RPBE//r²SCAN+rVV10 gives the reaction Al* + 3 F* + 2 C2H6(g) → Al vacancy + AlF(C2H5)2(g) + 2 HF(g) at a top Al atom (originally bonded to 6 F) on α-AlF3(01-12) at its sixfold site (1.92 nm² cell) (remark: r2SCAN+rVV10 missed its lab check on which materials etch) an overall energy of reaction per atom etched of 7.11 eV. r2SCAN gives diffusion of the interstitial C along the Σ3 (111)[1-10] symmetric tilt grain boundary in fluorite NiSi2 (remark: not checked against measurements; some host atoms leave their sites in the lowest form) an energy barrier to migration along [1-10] of 0.78 eV, an energy barrier to migration along [11-2] of 0.78 eV, a lowest-direction migration energy relative to bulk of 0.22 eV and a migration barrier in the easiest direction minus the bulk's, plus the segregation energy of -1.13 eV. PW6B95-D3(BJ)//ωB97X-D3(BJ) predicts that the MoCl3···GeH3Cl product complex formed by gas-phase abstraction from MoCl4 by GeH3 (quartet) (remark: not checked against measurements) has a ΔH(298 K) relative to separated reactants of -99.2 kJ mol⁻¹. rev-vdW-DF2 gives an ordered monolayer of the sulfonic acid C6H6O3S (R-SO3H → RSO3* + ½ H2, R = phenyl) on clean molybdenum (110) surface (4.09 molecules per nm², 2 per cell) (remark: this kind of calculation missed its lab check; such tilts were far too large) an avg. tail tilt vs. surface normal of 5.5 °. r2SCAN gives an O atom (bonded to 3 In and 1 Ga; 2.91 Å from the defect) at an O vacancy (charge 0; the missing O was bonded to 2 In and 1 Ga; nearest metals In at 1.7 Å, In at 1.9 Å, Ga at 2.6 Å, Ga at 3.1 Å and Ga at 3.4 Å) in amorphous In-Ga-Zn oxide (In:Ga:Zn = 3:2:1) (remark: such values missed their lab check; a learned potential made the glass) a NQCC C_Q for ¹⁷O of -1.21 MHz and an EFG tensor asymmetry of 0.23. HSE06 predicts that a Hg_Sn center in rutile tin dioxide (P42/mnm) (charge 0, spin 1, about D2h symmetry, nucleus: O with 2 Sn at 2.04 Å and 1 Hg at 2.13 Å, 2.13 Å from the atom with the most spin, mean of 2 alike) has an atomic p spin population ρ_p (PAW sphere) of 0.184 electrons. RPBE gives a single Ag adatom at a close-packed step on the Ir(100) surface a total-energy difference, adatom at the base of the step minus adatom on the terrace of -0.093 eV. PBEsol gives Ni at the Σ3 (111)[1-10] symmetric tilt grain boundary (coherent twin) in fcc Rh (substituting for Rh, 1.33 solute atoms per nm²) (remark: the functionals differ on the solute's moment) a magnetic moment of the Ni solute of 0.00 μ_B.